Calculated properties

Within ωB97M-V//ωB97X-D3(BJ), the gas-phase dissociative electron attachment e⁻ + GaCl(NEtMe) → GaCl⁻ + NEtMe (remark: not checked against measurements) is found to have a thermochemical threshold energy at 0 K of 0.57 eV.
Within r2SCAN + transition-state theory with r2SCAN vibrations, complex of one Al atom on an Cu site and one Cu vacancy in Al1 Cu3 (Pmmn) (with lattice parameters ordered a < b) (remark: this method missed its lab check on diffusion in compounds; a lower path may exist) is found to have a log10 of the defect's own diffusion coefficient in cm²/s at 300 °C (along c) of -11.0.
Within r2SCAN molecular dynamics, the recoil ejection of Cl from the surface of H-terminated Si0.5Ge0.5(100)-(2×1) (one H per dimer atom) after addition of 0.8 HCl per nm² (momentum imparted along the outward normal to the topmost atom, Cl, held to the surface by 1 Cl-Si bond, 1.22 nm² surface cell at 0 K) (remark: not checked against measurements; from the kinematics of one elastic head-on hit from behind, so not a sputtering threshold) is found to have a minimum He ion energy to give the threshold recoil of 13.4 eV, a minimum Ne ion energy to give the threshold recoil of 5.28 eV, a minimum Ar ion energy to give the threshold recoil of 4.90 eV, a minimum Kr ion energy to give the threshold recoil of 5.84 eV, a minimum Xe ion energy to give the threshold recoil of 7.29 eV and a minimum electron energy to give the threshold recoil of 73.5 keV.
Within r2SCAN-D4//ωB97X-D3(BJ), the post-reaction complex of the silylation HfCl4 + SiHCl3 → Hf(SiCl3)Cl3 + HCl in the gas phase (spin multiplicity 1) (remark: not checked against measurements) is found to have an enthalpy at 298 K relative to the separated reactants of 167.1 kJ/mol.
Within rev-vdW-DF2, Ti(NH)Cl3* → TiCl3* + NH* on N/Ti-terminated TiN(100) (remark: this method puts whole depositions too far uphill) is found to have a reaction energy (each species adsorbed separately) of 2.00 eV.
Within r2SCAN meta-GGA, a missing oxygen atom neighboring substitutional sulfur on the oxygen site in alpha-quartz silica (P3_221) (N↑ − N↓ equivalent to 1 μB at q = -1 and 0 μB at q = -2, higher-lying local minimum at q = -2) (remark: the same atoms are lower as another defect; one charge would lose its carrier to a band) is found to have a mass-weighted displacement ΔQ between the charge states (-1/-2) of 4.41 amu^½ Å and a largest displacement of an atom between the charge states (-1/-2) of 0.55 Å.
Within LAK on r2SCAN geometries, an In atom (with a share of the trapped electrons; neighbours O at 2.04, 2.05, 2.23, 2.35 and 2.49 Å; nearest metal Ga at 3.00 Å; 2.1 Å from the defect) at an O vacancy (charge 0; the missing O was bonded to 2 In and 2 Zn; nearest metals Zn at 1.7 Å, In at 1.9 Å, In at 2.1 Å, Zn at 2.6 Å and Zn at 3.2 Å) in amorphous InGaZnO4 (cooled at 270 K/ps) (remark: such values missed their lab check, which had only other elements; a learned potential made the glass) is found to have a quadrupole coupling C_Q of ¹¹⁵In of -338 MHz and a field-gradient asymmetry η of 0.48.
An O atom (bonded to 3 In; 3.29 Å from the defect) at an O vacancy (charge 0; the missing O was bonded to 2 In and 1 Ga; nearest metals Ga at 1.7 Å, In at 1.9 Å, In at 2.0 Å, Ga at 3.7 Å and In at 3.7 Å) in amorphous oxide of In and Ga in the atomic ratio 1:1 was studied in HSE06 on r2SCAN geometries (remark: such values missed their lab check; a learned potential made the glass; the structure isn't a minimum in HSE06), where its quadrupole coupling C_Q of ¹⁷O equals 6.06 MHz.
The reaction [C4H10O3P]H* + HfCl4 → [C4H10O3P]HfCl3* + HCl at a full inhibitor layer of butylphosphonic acid (bound by BuPO3H2 + OH* → PC4H10O3* + H2O; 4.5 per nm²) on hydroxylated monoclinic ZrO2(-111) facet bearing 4.5 bridging OH groups per square nanometer (in-plane cell area 1.33 nm², pressure of the gas 10 Pa) was studied in transition-state theory on r2SCAN+rVV10 (remark: not checked against measurements; a chelated product may be lower; an unconfirmed saddle; the reference layer relaxed to a lower form; with estimated vibrations), where its log10 of the net rate per site in s⁻¹, ignoring competing reactions (150 °C) equals -4.8, its log10 of the net rate per site in s⁻¹, ignoring competing reactions (250 °C) equals -1.8 and its log10 of the net rate per site in s⁻¹, ignoring competing reactions (350 °C) equals -1.3.
the reaction Al(C2H5)2* + TiCpCl3* → Al(C2H5)2Cl* + TiCpCl2* on Al-terminated Al3Ti(110) was studied in harmonic transition-state theory on RPBE//rev-vdW-DF2, where its log10 of the backward rate constant in s⁻¹ (300 °C, per site at unit coverages) equals 4.7.
Within rev-vdW-DF2 on r2SCAN+rVV10 geometries, one HF molecule in OSG (SiCOH) with a Si-CH2-Si to Si-O-Si ratio of 1:3 (Si32C16O48H32 cell) (most stable site in a single supercell, center 2.44 Å from the nearest unperturbed host atom, shortest guest–host distance d(H–O) = 1.72 Å) (remark: not checked against measurements; the glass is a bond-switching model) is found to have a solution energy (from the free gas, negative if bound) of -0.54 eV.
the reaction PhEt* + O* → cyclo[C(CHCH3)CHCHCHCHCH]* + OH* on Mo(111) (PhEt: ethylbenzene) was studied in harmonic transition-state theory on RPBE//rev-vdW-DF2, where its log10 of the forward rate constant in s⁻¹ (200 °C, per site at unit coverages) equals 7.2, its log10 of the forward rate constant in s⁻¹ (300 °C, per site at unit coverages) equals 8.2, its log10 of the forward rate constant in s⁻¹ (400 °C, per site at unit coverages) equals 8.9 and its log10 of the backward rate constant in s⁻¹ (300 °C, per site at unit coverages) equals 8.0.
Within PBEsol ΔSCF on r2SCAN+rVV10 geometries, an O atom (in C5H7O; bonded to C, and to Si of the surface) of reacted acetylacetone (enol) (split into C5H7O (on Si) and OH (on Si)) on bare Si(100) in the p(2×2) buckled-dimer reconstruction (0.85 nm⁻² coverage) (remark: not checked against measurements; other products may be lower; less sure, as electrons probably drifted into a level that the hole pulls down) is found to have a core-level O 1s binding-energy shift (relative to O bonded to C in gaseous Hacac) of 0.35 eV.
Within r2SCAN on HSE06 geometries, substitutional magnesium on the indium site in bixbyite indium(III) oxide (Ia-3) (charge +1, spin 1, on the In site with 6 O at a mean 2.19 Å, about C1 symmetry, nucleus: O with 1 Mg at 2.06 Å and 2 In at 2.26 to 2.28 Å, 3.08 Å from the atom with the most spin) (remark: a lower, rearranged state exists; in a test radical the isotropic part was over 25% off the all-electron value) is found to have an isotropic ¹⁷O hyperfine coupling a of -40.4 MHz and an axial ¹⁷O hyperfine coupling b (A∥ = a + 2b) of -45.7 MHz.
Si on C's site next to a vacancy of C in 4H-SiC (P63mc) (4H polytype, charge +1, spin 1/2, on the quasi-cubic site of C and the quasi-cubic site of C, about C1 symmetry, nucleus: Si with 2 C at 1.89 Å and 2 Si at 2.20 to 2.56 Å, 3.2 Å from the atom with the most spin) was studied in PBEsol on HSE06 geometries (remark: the isotropic part lacks core polarization), where its isotropic ²⁹Si hyperfine coupling a equals -185 MHz and its axial ²⁹Si hyperfine coupling b (A∥ = a + 2b) equals -9.24 MHz.
The γ-line for a rigid shift of 1/2[1-10] on the (110) plane of palladium (Fm-3m) was studied in r2SCAN meta-GGA (remark: not checked against measurements), where its unstable stacking fault energy (relaxed only along the normal) equals 601 mJ/m², its fraction of the slip at the energy's maximum (relaxed only along the normal) equals 0.5 and its greatest restoring stress (relaxed only along the normal) equals 7.66 GPa.
Within optB88-vdW//rev-vdW-DF2, the Si-terminated CoSi2(111) surface reaction Cp → cyclo[CCHCHCHCH] + H (all species adsorbed) (remark: not checked against measurements) is found to have a reaction energy (each species adsorbed separately) of -0.13 eV.
Within DFT (PBEsol), interfacial Ni in the Cu(111)/Ta-TaN(0001) coincidence interface (Ta-terminated TaN, WC structure type) (Γ = 1/0.66 atoms/nm², 4:3 interface supercell, twisted by 30°, TaN lattice strained -0.6% and -0.6%) (remark: not checked against measurements; an idealized interface, with no sites tried inside the TaN) is found to have a segregation energy from a substitutional site in bulk Cu (negative if bound) (most stable site) of -0.29 eV.
An In atom (with a share of the trapped electrons; neighbours O at 2.23, 2.25, 2.28 and 2.30 Å; nearest metal Zn at 3.10 Å; 1.66 Å from the defect) at an O vacancy holding one H (charge -1; as H on metal; the missing O was bonded to 3 In and 1 Zn; nearest metals In at 1.7 Å, In at 2.1 Å, In at 2.5 Å, In at 2.7 Å and Zn at 3.7 Å) in amorphous In-Ga-Zn-O (In:Ga:Zn = 3:1:2) was studied in LAK on r2SCAN geometries (remark: such values missed their lab check, which had only other elements; a learned potential made the glass; it may ionize in a larger cell; metals trap two of the electrons, and in HSE06 such forms are almost never as stable as charge +1; the sign means little, as η is near 1), where its quadrupole coupling C_Q of ¹¹⁵In equals 87 MHz and its field-gradient asymmetry η equals 0.96.
Within ωB97M(2) with measured sublimation enthalpies, the reaction 1/2 [IrCl3]2(g) → Ir(s) + 3/2 Cl2(g) (remark: the same calculation in ωB97M-V missed its lab check) is found to have a reaction enthalpy at 298 K of 1.08 eV.
the step in which adsorbed CH2C(O)CHCCHCH and adsorbed O react to give adsorbed CH2C(O)CHCCHC and adsorbed OH on Rh(111) was studied in rev-vdW-DF2, where its C-H distance in the transition state (breaking bond) equals 1.45 Å, its H-O distance in the transition state (forming bond) equals 1.24 Å, its magnitude of the transition state's imaginary frequency (rigid slab) equals 1674 cm-1, its net Bader charge on the adsorbate in the transition state equals -1.44 e and its zero-point correction to the forward barrier equals -0.16 eV.
Within B2GP-PLYP-D3(BJ)//ωB97X-D3(BJ), the gas-phase dissociative electron attachment e⁻ + Bi(NH2)3 → Bi(NH2)2 + NH2⁻ (remark: not checked against measurements) is found to have a thermochemical threshold energy at 0 K of 1.82 eV.
electron-impact dissociative attachment of YOBr gas forming YBr and O⁻ was studied in r2SCAN-D4//ωB97X-D3(BJ) (remark: not checked against measurements), where its thermochemical threshold energy at 0 K equals 5.74 eV.
A C atom (bonded to H, 2 C and Ti; one of 5 alike) of gaseous (cyclopentadienyl)trimethoxotitanium (TiCp(OMe)3) (gas phase, single molecule) was studied in RPBE ΔSCF on r2SCAN+rVV10 geometries, where its core-level C 1s binding energy (from the vacuum level, calibrated to one measured line) equals 290.12 eV and its core-level C 1s binding-energy shift (relative to C bonded to 4 H in gaseous CH4) equals -0.72 eV.
A Ga atom (bonded to 4 O; 3.45 Å from the defect) at interstitial H (charge -1; as a hydroxyl; nearest metals Ga at 2.3 Å, Ga at 2.8 Å, In at 2.9 Å, Zn at 2.9 Å and In at 3.3 Å) in amorphous In-Ga-Zn-O (In:Ga:Zn = 2:2:1) was studied in LAK on r2SCAN geometries (remark: such values missed their lab check; a learned potential made the glass; metals trap two of the electrons, and in HSE06 such forms are almost never as stable as charge +1; includes a lasting rearrangement of the glass; the sign means little, as η is near 1), where its quadrupole coupling C_Q of ⁷¹Ga equals -17.4 MHz.
gaseous Zn4(OCH2tBu)4(Et)4 in the saturated vapor over solid Zn4(OCH2tBu)4(Et)4 (P42/n phase, molecular solid, 2 formula units in each primitive cell) was studied in r2SCAN+rVV10//rev-vdW-DF2 (remark: the same calculation in rev-vdW-DF2 missed its lab check on differences between like compounds; melting and decomposition are ignored; a very soft mode may overstate the entropy and pressure), where its mole fraction (at the temperature where the vapor pressure is 1 Torr) equals 0.71.
Within HSE06 hybrid DFT, substitutional phosphorus on the silicon site in hafnon (hafnium silicate) (charge -2, spin 1/2, about C1 symmetry, nucleus: O with 2 Hf at 1.93 to 2.01 Å, 2.62 Å from the atom with the most spin) (remark: this charge is never the stable one) is found to have an isotropic ¹⁷O hyperfine coupling a of -31.2 MHz, an axial ¹⁷O hyperfine coupling b (A∥ = a + 2b) of -3.07 MHz, a quadrupole coupling eQVzz/h of ¹⁷O of 1.36 MHz, a field-gradient asymmetry η of 0.33, a net spin on the atom (in its Voronoi cell) of 0.033 electrons and a net s spin on the atom (in its PAW sphere) of 0.003 electrons.
the gas-phase electron-impact dissociative ionization MoHCl2 + e⁻ → MoHCl⁺ (rearranged) + Cl + 2e⁻ was studied in PBE0-D3(BJ)//ωB97X-D3(BJ) (remark: not checked against measurements), where its thermochemical threshold energy at 0 K equals 12.02 eV.
Within rev-vdW-DF2 with HSE06 band edges, substitutional ruthenium on the germanium site in alpha-germanium telluride (R3m) (μ_i = μ_i(pure element) for every species) (remark: not checked against measurements) is found to have a formation energy with Fermi level in mid gap of 1.22 eV and a most stable charge with Fermi level in mid gap of -3 e.
Within ωB97M-V//PBE0-D3(BJ), the gas-phase reaction InH2(NEt2) → InH3 + EtN=CHMe (remark: not checked against measurements) is found to have an activation enthalpy at 298 K (one step) of 121.9 kJ/mol, a Gibbs energy of activation at 298 K and 1 bar (one step) of 125 kJ/mol, a Gibbs energy of activation at 500 K and 1 bar (one step) of 127 kJ/mol and a Gibbs energy of activation at 700 K and 1 bar (one step) of 128 kJ/mol.
Ag3 Al2 La1 (P6/mmm) (r²SCAN geometry) was studied in r2SCAN + Boltzmann transport with a constant mean free path (remark: this method missed its lab check), where its apparent carrier density from the size of the mean Hall coefficient at 295 K equals 2.96 ×10²² cm⁻³ and its Hall mobility at 295 K per nm of mean free path equals 1.46 cm²/(V s).
Within a collision-limit estimate on ωB97M-V//PBE0-D3(BJ), the gas-phase reaction SnCl2(NH3) → SnCl2 + NH3 (remark: not checked against measurements) is found to have a log10 of an upper bound on the high-pressure rate constant in s⁻¹ (200 °C) of 7.0, a log10 of an upper bound on the high-pressure rate constant in s⁻¹ (300 °C) of 8.7 and a log10 of an upper bound on the high-pressure rate constant in s⁻¹ (400 °C) of 9.9.